Simulation summary

1. Cs2MnCl6(110) (Fm-3m, cubic), 7.2 Å film: SevenNet-0 (machine-learned potential) surface energy 0.10 J m⁻²
2. Pb2HfSnO6 (R3, rhombohedral), neutral lead vacancy (site 1 of 2), 30-atom cell: HSE06 average outward displacement of the defect's nearest neighbors 0.087 Å, largest atomic shift in the host crystal 0.571 Å
3. Sc2ZnVO6 (P1, triclinic), neutral oxygen vacancy (site 5 of 6), 30-atom cell, from the pure elements: r²SCAN+D3(BJ) (remark: doubtful: it includes the strain energy of another functional's geometry) formation energy E_f 5.35 eV
4. Cs3F2Cl(10-10) (P-3m1, trigonal), 3.8 Å film: r²SCAN+rVV10 surface energy 0.33 J m⁻²
5. Y4ScS4 (I4/m), (100) surface, 8.4 Å film: HSE06 WF 2.32 eV
6. SnGeSe4 (P-42c), neutral Ge vacancy, 24-atom cell, from the pure elements: vdW-DF-C09 (remark: doubtful: it includes the strain energy of another functional's geometry) formation energy E_f 1.51 eV
7. RaAs2O6 (P-31m, trigonal), neutral arsenic vacancy, 27-atom cell: r²SCAN net spin magnetization integrated over the cell 5 Bohr magnetons, max. atomic spin moment m_s 0.657 Bohr magnetons
8. Ga4AlAs4Sb (R3m): LDA (remark: doubtful: it includes the strain energy of another functional's geometry) ΔH_f -0.30 eV/atom
9. NiAl (I41/amd): PBEsol DOS near E_F (about ±0.4 eV) 0.276 states/eV per atom
10. Lu2O3 (R-3c, rhombohedral), oxygen-site sulfur, 1 in 18: optB88-vdW calculated largest eigenvalue gap in the neighborhood of the Fermi level 3.563 eV, calculated HOMO-LUMO gap 3.563 eV [experimental value: undoped Lu2O3 (Ia-3): band gap 5.5 eV]
11. Sc4ZrNi2Bi (Fmmm), Mg substituting for Bi, 1 in 4: mBEEF DOS near E_F (about ±0.4 eV) 1.034 states/eV per atom
12. Ti2TaIr (P4/mmm, tetragonal): r²SCAN cell volume per atom 16.1 Å3/atom